ωB97M-V/SMD//B3LYP-D4 with no outer waters run on aqueous conversion of [Cr(C6H5O2)(H2O)4]²⁺ (octahedral, quartet, ligand bound by 1 phenolic O and 1 phenolic OH, protonated at coordinated phenolic O) to [Cr(C6H5O2)(H2O)5]²⁺ (octahedral, quartet, ligand bound by 1 phenolic O, protonated at phenolic O), balanced by liquid water; ligand, in any protonation state: catecholate (remark: not checked against measurements) finished: standard Gibbs energy change (ΔG°, 25 °C) = 0.0 kJ mol⁻¹
r2SCAN on HSE06 geometries run on zircon (ZrSiO4), fluorine-fluorine pair (FO–FO), charge +1, spin 1/2, about C2 symmetry, nucleus: O with 1 Si at 1.64 Å and 2 Zr at 2.14 to 2.33 Å, 2.33 Å from the atom with the most spin, mean of 2 alike (remark: this charge is never the stable one) finished: eQV_zz/h at the ¹⁷O nucleus = -2.86 MHz, N↑ − N↓ in the atom's Voronoi cell = 0.012 electrons